Formula & Space group & System & Method & Remark & Mean electron effective mass [m_e] & experiment \\
\hline
rock salt strontium selenide & - & - & DFT (PBE) & - & 0.40 & - \\
Ag2TaSbO6 & R-3 & - & DFT (PBE) & - & 0.29 & - \\
OsSbSe & P21/c, #14 & (001) biaxial strain, ε = +0.8% & PW91 & doubtful & 0.62 & - \\
Ge3Si3N8 & C2, #5 & - & RPBE+D3 & - & 0.37 & - \\
NaMnAs & P4/nmm, #129 & (110)-plane biaxial strain: +2.4%, cell clamped out of plane & TASK & - & 1.62 & - \\
Ga3AlN4 & Pm, #6 & under an applied pressure of 15 GPa & PBEsol+D3 & - & 0.24 & - \\
InGaAlP3 & P3m1 & - & DFT (PBEsol) & - & 0.13 & - \\
low quartz (silicon dioxide) & - & under uniaxial strain of +1% in the [0001] direction & DFT (PBE) & - & 0.51 & SiO2 (amorphous): electron mass = 0.5 m_e (film, tunnelling effective mass, thermally grown thin oxide, Fowler-Nordheim tunnelling) \\
LuGa2AlO6 & Cm, #8 & - & DFT (PBEsol) & - & 0.32 & - \\
AlBNP & P3m1, #156 & (0001) biaxial strain, ε = -1% & DFT (PBE) & - & 0.43 & - \\
tetragonal SBT & - & (001) biaxial strain, ε = -2% & r2SCAN meta-GGA & - & 0.43 & - \\
Mg2Pd3O8 & P63mc, #186 & [1-100]–[0001] shear strain: +1.12% & r2SCAN+rVV10 & doubtful: the k-points may have missed a band edge, or a crossing of bands & 1.30 & - \\